First-principles data

At the r²SCAN level, Ge$_{12}$Si$_{12}$O$_{47}$Se [P1, No. 1] shows a volume of 13.4 A^3/atom.

According to r²SCAN+rVV10, TiS$_2$ [R-3m, No. 166] has an E$_{form}$ of -1.48 eV atom⁻¹. Measurements on TiS2 (A (low-temperature solid), P-3m1) find a formation enthalpy of -407.1 kJ/mol, or -1.4064 eV/atom (298 K).

At the HSE06 with spin-orbit coupling level, Zn4TeSe3 [P3m1] shows a calculated band-gap energy of 1.24 eV.

According to r²SCAN+rVV10, TlTiSbO$_6$ [P312, No. 149] has a modulus of rigidity (G) of 60 GPa and an elastic modulus (E) of 160 GPa.

At the r²SCAN level, Y$_4$N$_2$Te$_3$ [Pnnm, No. 58] shows a ρ of 5.44 g/cm^3 and a cohesive energy (E$_{coh}$) of 5.39 eV atom⁻¹.

According to r²SCAN+D4, V$_2$O$_5$ [P4/n, No. 85] has an exfoliation energy (E$_{exf}$) of 30.0 meV/Å^2.

At the r²SCAN+rVV10 level, Cu$_2$BeSiTe$_4$ [Pc, No. 7] shows a modulus of rigidity (G) of 33 GPa and an elastic modulus (E) of 84 GPa.

According to r²SCAN, the (100) surface of Zr2NbGe2 [P4/mbm] has a vacuum work function of 3.90 eV.

At the r²SCAN, against HSE06's band edges level, the Cl interstitial ($\mathrm{Cl_{i}}$) in orthorhombic CaHfO$_3$ [Pnma, No. 62] shows a donor transition level below the conduction band minimum of 3.89 eV, a deepest defect energy level (above the VBM or below the CBM, whichever is closer) of 2.26 eV and an acceptor charge transition level referenced to the VBM of 2.26 eV.

According to r²SCAN+rVV10, CuHg$_2$Be$_2$GaTe$_6$ [C2, No. 5] has a magnetic moment of 0.00 Bohr magnetons per atom.

At the r²SCAN level, the O interstitial ($\mathrm{O_{i}}$) in CsCl-type TiFe shows a binding energy of a single interstitial O atom of 3.14 eV, a lattice volume expansion due to a single oxygen interstitial of 7.6 Å3 and a difference in total cell magnetic moment (with minus without one interstitial O atom) of 0.00 Bohr magnetons.

At the DD-RSH-CAM with spin-orbit coupling level, ZnSc$_3$Ga$_5$TiO$_{15}$ [C2/m, No. 12] shows a calculated minimum direct energy gap less the fundamental gap with the dielectric-dependent range-separated hybrid DD-RSH-CAM of 0.00 eV.

At the r²SCAN level, Ca9In10Si12O48 [F222] shows an E$_{form}$ of -2.78 eV atom⁻¹.

According to r²SCAN, against HSE06's band edges, the H interstitial ($\mathrm{H_{i}}$) in ZnMo$_3$S$_4$ [P1, No. 1] has a donor transition level below the conduction band minimum of 0.54 eV, an acceptor charge transition level referenced to the VBM of 1.10 eV, a deepest defect energy level (above the VBM or below the CBM, whichever is closer) of 0.54 eV and a defect formation energy of interstitial hydrogen in the +1 charge state for E$_F$ at the top of the valence band of 0.58 eV.

At the r²SCAN+U level, Ca$_8$Ni$_{15}$O$_{20}$(PO$_6$)(O$_2$)$_7$ [Pm, No. 6] shows a ρ of 3.75 g/cm^3, an energy relative to the most stable decomposition products of 168 meV per atom and a DOS at the Fermi level of 0.10 per eV per atom.

According to r²SCAN+rVV10, RbLi2Bi3Se6 [C2/m] has a ρ of 5.76 g/cm^3, an energy relative to the most stable decomposition products of 26 meV per atom and a cohesive energy (E$_{coh}$) of 3.15 eV atom⁻¹.

According to r²SCANh, TiSn$_3$O$_8$ [Immm, No. 71] has a calculated direct band gap of 3.56 eV, a calculated energy gap including spin-orbit interaction of 3.48 eV, a ρ of 6.37 g/cm^3 and an energy relative to the most stable decomposition products of 28 meV per atom.

At the r²SCAN+rVV10 level, NH$_4$Cd$_2$F$_5$ [Pmmn, No. 59] shows a volume of 10.1 A^3/atom.

At the r²SCAN+rVV10 level, KBiWMoO8 [C2] shows a calculated direct band gap of 3.77 eV.

At the r²SCAN level, the (10-1) surface of CdBe3Se4 [P21] shows an E$_{surf}$ of 0.43 J m-2.

At the r²SCAN+U level, Ba$_2$CoSbO$_6$ [C2/m, No. 12] shows a modulus of rigidity (G) of 52 GPa and an elastic modulus (E) of 137 GPa.

According to r²SCAN, Bi$_4$HgW$_3$O$_{16}$ [Cc, No. 9] has a volume of 14.1 A^3/atom.

According to r²SCAN, AcGe2 [P6/mmm] has an E$_{form}$ of -0.66 eV atom⁻¹.

At the r²SCAN+rVV10 level, the (20-23) surface of Rb2Na [P63/mmc] (remark: perhaps lowered by a distortion) shows an E$_{surf}$ of 0.10 J m-2.